formula; symmetry; case; method; remark; result
gaseous SiMe2(NMe2)2⁺; -; doublet, cation of: bis(dimethylamino)dimethylsilane; ωB97X-D3(BJ); -; "Hirshfeld charge on the Si atom 0.48 e; Hirshfeld charge on each methyl ligand 0.00 e; Hirshfeld charge on each dimethylamido ligand 0.26 e; Hirshfeld spin population on the Si atom 0.01; Hirshfeld spin population on each methyl ligand 0; Hirshfeld spin population on each dimethylamido ligand 0.50"
tetragonal WSi2 (tungsten disilicide); I4/mmm; Si-site Sb at a (110) planar stacking fault (SF), one half-crystal displaced by 1/4[1-11] relative to the other; RPBE on r2SCAN geometries; not checked against measurements; "segregation energy (on the site nearest the fault plane, negative if bound) 0.278 eV; segregation energy (on the lowest site near the fault, negative if bound) 0.030 eV"
OH-terminated amorphous SiO2 (4.1 OH nm⁻²); -; "O atom (in a molecule with no bond to the surface; bonded to H and O; donating an H bond to O; one of 2 alike) of intact adsorbed H2O2, at a coverage of 0.69/nm²"; r2SCAN on r2SCAN+rVV10 geometries; "one small patch, and a learned potential made the glass; the surface is metastable, as it has a lower form; less sure, as electrons probably drifted into a level that the hole pulls down"; "Bader charge of O (with the core hole, counting its charge) -0.40 e; adsorbate's gain of Bader electrons with the core hole (which overstates the charge transfer) 0.18"
diffusion of the Al self-interstitial along the metastable form of the coincidence interface of Al-terminated θ-CuAl2(001) with Ta-terminated WC-type TaN(0001); -; 3:15 heterointerface supercell, azimuthal angle 15°, misfit strain of 0.1% and -3.7% accommodated in TaN; r2SCAN; "this method missed its lab check; an idealized interface; the defect's lowest form includes an antisite, and might come apart; the clean interface may be only metastable"; "migration barrier (along [010]) 1.26 eV; migration barrier (along [-100]) 1.26 eV; migration barrier in the easiest direction minus the bulk's 0.37 eV; migration barrier in the easiest direction minus the bulk's, plus the segregation energy -1.42 eV"
interstitial hydrogen in amorphous indium gallium zinc oxide (In:Ga:Zn = 4:2:3); -; average over samples; r2SCAN + transition-state theory; "a learned potential made the glass; the activation energy is too high, to judge by measurements"; "log10 of the defect's diffusivity in cm²/s (charge +1, at 100 °C) -19.6; log10 of the defect's diffusivity in cm²/s (charge +1, at 200 °C) -15.6; log10 of the defect's diffusivity in cm²/s (charge +1, at 300 °C) -13.0; log10 of the defect's diffusivity in cm²/s (charge +1, at 400 °C) -11.1"
amorphous InGaZnO4; -; "O atom (of a hydroxyl; neighbours Ga at 2.11 Å (which has 5 O), Zn at 2.11 Å (6 O), In at 2.19 Å (5 O); H at 0.969 Å; 0.97 Å from the defect) at interstitial H (charge +1; as a hydroxyl; nearest metals Ga at 2.6 Å, In at 2.6 Å, Zn at 2.6 Å, Zn at 2.9 Å and Ga at 3.2 Å)"; r2SCAN; "not checked against measurements; a learned potential made the glass; includes a lasting rearrangement of the glass; without the cell's charged background, about 0.2 eV higher per unit of positive charge; with the core hole its sign may differ"; "initial-state O 1s binding-energy shift (relative to its element's mean in the defect-free film) 0.80 eV; initial-state O 1s binding-energy shift (relative to the same atom without the defect) 0.43 eV"
the 180° domain wall on (010) in polar orthorhombic (Pca21) HfO2; -; with the tetragonal pattern kept and the polar layers in register; PBEsol; not checked against measurements; "wall energy 394.4 mJ/m²; barrier for the whole wall to move one step (with oxygen crossing the cation plane) 543.8 mJ/m²; change in polarization across the wall (with oxygen crossing the cation plane) 135.6 μC/cm²"
cristobalite-like germanium diselenide; I-42d; titanium substitutional on germanium, atoms exchanged with reservoirs of the pure elements; r2SCAN+rVV10 with HSE06 band edges; not checked against measurements; "formation energy with Fermi level in mid gap -1.99 eV; most stable charge with Fermi level in mid gap 0.00 e"
Al3Nb; I4/mmm; Ni on Al's site, the 2b Al site, D022 structure; PBEsol; "not checked against measurements; it's magnetic in only some functionals"; "formation energy relative to that of Ni's most stable site (extreme Al-rich limit, where a native defect costs no energy) 2.35 eV; formation energy relative to that of Ni's most stable site (extreme Nb-rich limit, where a native defect costs no energy) 0.62 eV; formation energy relative to that of Ni's most stable site (chemical potentials midway between their two extremes) 0.62 eV"
monoclinic InAl7N8; Cm; hafnium substitutional on aluminum, ordered alloy, Wyckoff position 4b, coordinated by 4 N at an average distance of 1.89 Å; DD-RSH-CAM; -; "distance from the Hf atom to its nearest neighbour, N (charge +1) 2.01 Å; displacement of the Hf atom from the lattice site (charge +1) 0.04 Å; distance from the Hf atom to its nearest neighbour, N (charge 0) 2.03 Å; displacement of the Hf atom from the lattice site (charge 0) 0.13 Å"
gaseous Ir(OAc)3; -; -; ωB97M-V//PBE0-D3(BJ); -; ground-state spin multiplicity 1
bond cleavage in MoO(NH)(OH)* yielding MoO2(NH)* and H* on the Mo/N-terminated (001) facet of β-phase Mo2N; -; -; optB88-vdW//rev-vdW-DF2; "the same calculation in rev-vdW-DF2 missed its lab check; the program warned about an electronic state"; activation barrier from the adsorbed reactant 0.84 eV
gaseous YCl3(SMe2)⁺; -; doublet, cation of: trichloro(dimethyl sulfide)yttrium; ωB97X-D3(BJ); -; "Hirshfeld charge on the Y atom 0.85 e; least positive Hirshfeld charge on one Cl atom -0.24 e; most positive Hirshfeld charge on one Cl atom -0.14 e; Hirshfeld charge on the dimethyl sulfide ligand 0.78 e; Hirshfeld spin population on the Y atom 0.01; lowest Hirshfeld spin population on one Cl atom 0.00"
CsCl-type ZrRu; -; structure optimized with r2SCAN; r2SCAN; -; product ρλ of resistivity and mean free path (constant mean free path) 17.4 ×10⁻¹⁶ Ω m²
isolated neutral Cl–Ta diatomic system; -; energies in the center-of-mass system, collision at zero impact parameter, lowest state found; scalar-relativistic PBE0; not checked against measurements; "distance of closest approach (at 300 eV) 0.822 Å; distance of closest approach (at 1000 eV) 0.585 Å; distance of closest approach (at 3000 eV) 0.4154 Å"
isolated neutral P–S diatomic system; -; lowest-energy state found, classical scattering from the repulsive branch, as a function of c.m. collision energy; scalar-relativistic MP2; not checked against measurements; "momentum-transfer cross section (at 100 eV) 3.12 Å²; momentum-transfer cross section (at 300 eV) 1.68 Å²; momentum-transfer cross section (at 1000 eV) 0.749 Å²; momentum-transfer cross section (at 3000 eV) 0.312 Å²"
bare W(110); -; "reaction Mo(cht)(CO)3 → C10H7MoO3* + H* (by C-H scission; Mo(cht)(CO)3 = tricarbonyl(cycloheptatriene)molybdenum) at a full inhibitor layer of bis(dimethylamino)dimethylsilane (bound by SiMe2(NMe2)2 → SiC4H12N* + C2H6N*; 1.3 per nm²), 1.48 nm² cell, gas at 10 Pa"; transition-state theory on rev-vdW-DF2//r2SCAN+rVV10; "not checked against measurements; from a constrained structure, not a true saddle; the inhibitors move aside, over an unknown barrier; the top may be a constrained point on the way into the layer; with estimated vibrations"; "Arrhenius activation energy of the reaction from the adsorbed state (250 °C) 1.27 eV; log10 of the rate constant of the reaction from the adsorbed state in s⁻¹ (250 °C) -3.4; log10 of the reverse rate constant in s⁻¹ (250 °C) -1.9; log10 of the reaction probability per collision (250 °C) -17.5"
amorphous Ga-Zn-O with Ga:Zn = 5:1; -; "O atom (bonded to 2 Ga and 1 Zn; 3.19 Å from the defect) at interstitial H (charge -1; as a hydroxyl; nearest metals Ga at 2.3 Å, Zn at 2.4 Å, Ga at 2.5 Å, Ga at 2.6 Å and Ga at 2.7 Å)"; r2SCAN; "not checked against measurements; a learned potential made the glass; metals trap two of the electrons, and in HSE06 such forms are almost never as stable as charge +1; includes a lasting rearrangement of the glass; without the cell's charged background, about 0.2 eV higher per unit of positive charge; with the core hole its sign may differ"; "initial-state O 1s binding-energy shift (relative to its element's mean in the defect-free film) -0.44 eV; initial-state O 1s binding-energy shift (relative to the same atom without the defect) 0.07 eV"
clean C54-TiSi2(001); -; "surface Ti atom (bonded to 7 Si, and to Ga and C of the adsorbate; level with the adsorbate-free surface's top heavy atom) beside reacted GaMe3 (split into C2H6Ga (on Si and Ti) and CH3 (on Si and Ti)), at a coverage of 0.64/nm²"; r2SCAN ΔSCF on r2SCAN+rVV10 geometries; "its lab check passed, but had no case like this; the thin slab distorts; the surface is metastable, as it has a lower form; other products may be lower"; "core-level Ti 2p3/2 binding-energy shift (relative to the substrate's own line) 0.62 eV; initial-state part of the Ti 2p3/2 shift (relative to the substrate's own line) 1.04 eV; final-state (screening) part of the Ti 2p3/2 shift (relative to the substrate's own line) -0.42 eV"
cubic yttria; Ia-3; interstitial aluminum (Al_i) diffusion, path: the lowest for long-range travel, charge +3; PBEsol; not checked against measurements; "migration barrier 1.78 eV; migration volume (positive if pressure raises the barrier) -4.3 Å³; slope of the migration barrier with tensile biaxial strain in the (001) plane (minimum over orientations) -12 meV/%; slope of the migration barrier with tensile biaxial strain in the (001) plane (maximum over orientations) 75 meV/%; slope of the migration barrier with tensile strain under uniaxial stress along [110] (minimum over orientations) -47 meV/%; slope of the migration barrier with tensile strain under uniaxial stress along [110] (maximum over orientations) 85 meV/%"
gaseous SiCl3(OMe)⁺; -; doublet, cation of: trichloro(methoxy)silane; ωB97X-D3(BJ); -; zero-point energy 1.234 eV
Cl⁺ fragment ion production via e⁻ + GeF3Cl → GeF3 + Cl⁺ + 2e⁻ in the gas phase; -; -; PBE0-D3(BJ)//ωB97X-D3(BJ); not checked against measurements; thermochemical threshold energy at 0 K 16.90 eV
AlH2(N(CH3)2) adsorbed on Al-terminated γ-TiAl(110); -; -; detailed balance with unit sticking on rev-vdW-DF2; this method missed its lab check on binding energies; "log10 of the desorption rate constant in s⁻¹ (200 °C) -5.3; log10 of the desorption rate constant in s⁻¹ (300 °C) -1.3; log10 of the desorption rate constant in s⁻¹ (400 °C) 1.5"
rutile GeO2; P42/mnm; vacancy of Ge, charge -2, spin 1, about Ci symmetry, nucleus: Ge with 6 O at 1.77 to 1.95 Å, 3.5 Å from the atom with the most spin, mean of 2 alike; HSE06; the isotropic part lacks core polarization; "isotropic ⁷³Ge hyperfine coupling a 0.62 MHz; axial ⁷³Ge hyperfine coupling b (A∥ = a + 2b) -0.03 MHz"
[SiF3(OH)3]²⁻ + HF ⇌ [SiF4(OH)2]²⁻ + H2O in water; -; -; PBE0-D3(BJ)/SMD//B3LYP-D4 with no outer waters; not checked against measurements, and ωB97M-V/SMD's mean absolute error on binding constants is 8.1 log units; log10 of the equilibrium constant at 25 °C 12.1
amorphous In-Ga oxide (In:Ga = 1:1); -; "Ga atom (bonded to 5 O; 3.68 Å from the defect) at interstitial H (charge -1; as a hydroxyl; nearest metals Ga at 2.5 Å, In at 2.6 Å, Ga at 2.8 Å, In at 3.2 Å and In at 3.3 Å)"; r2SCAN; "not checked against measurements; a learned potential made the glass; metals trap two of the electrons, and in HSE06 such forms are almost never as stable as charge +1; without the cell's charged background, about 0.2 eV higher per unit of positive charge; with the core hole its sign may differ"; "initial-state Ga 1s binding-energy shift (relative to its element's mean in the defect-free film) 0.32 eV; initial-state Ga 1s binding-energy shift (relative to the same atom without the defect) -0.08 eV"
La+Ta co-substituted HfO2 with the tetragonal P42/nmc structure (cation-site fractions: 3.12% La, 3.12% Ta); -; σ = 0, single SQS configuration, Hf30LaTaO64; r2SCAN+rVV10; the tetragonal cell is distorted, and is tetragonal only on average; "effective coordination number of O 3.3; mean bond length of O 2.133 Å"
Cu on Te's site in free-standing monolayer 2H-MoTe2; -; -; rev-vdW-DF2; such values missed their lab check; "transition level above valence band (+1/0) 0.23 eV; transition level below conduction band (+1/0) 0.88 eV; transition level relative to the vacuum level (+1/0) -4.85 eV; transition level above valence band (0/-1) 0.91 eV; transition level below conduction band (0/-1) 0.20 eV; transition level relative to the vacuum level (0/-1) -4.17 eV"
gaseous bis(trimethylsilyl)selenium (Se(SiMe3)2); -; "Si atom (bonded to 3 C and Se; one of 2 alike), free molecule"; r2SCAN on r2SCAN+rVV10 geometries; -; "Bader charge of Si (ground state) 2.67 e; Bader charge of Si (with the core hole, counting its charge) 1.54 e"
clean NiSi(010) (Pnma setting, b the shortest axis); -; "C atom (in C3H10AlN; bonded to 3 H and N; one of 3 alike) of reacted AlH3(NMe3) (split into C3H11AlN (on Ni and Si) and H (on Si)), at a coverage of 0.89/nm²"; r2SCAN on r2SCAN+rVV10 geometries; "the thin slab distorts; the surface is metastable, as it has a lower form; other products may be lower; the hole is probably overscreened in this small cell"; "Bader charge of C (with the core hole, counting its charge) -0.84 e; adsorbate's gain of Bader electrons with the core hole (which overstates the charge transfer) 0.51"
wurtzite AlN; P63mc; Be on Al's site next to a vacancy of Al, net spin 1 μB at charge +1 and 0 μB at charge 0, in a metastable form at charge +1; DD-r2SCAN; "the same atoms are lower as another defect; may be a broken-symmetry spin state; the spin is unsure"; "transition level above valence band (+1/0) 1.11 eV; transition level below conduction band (+1/0) 5.54 eV"
Sc-doped monoclinic Hf0.5Zr0.5O2 (P21/c) with 6.25% of cation sites doped, charge-compensating O vacancies on 1.56% of O sites and uncompensated O vacancies on a further 3.12%; -; σ = 0, single SQS configuration, Hf15Zr15Sc2O61; r2SCAN+rVV10; -; "monoclinic angle 99.1 degrees; volume per cation site 34.49 Å³"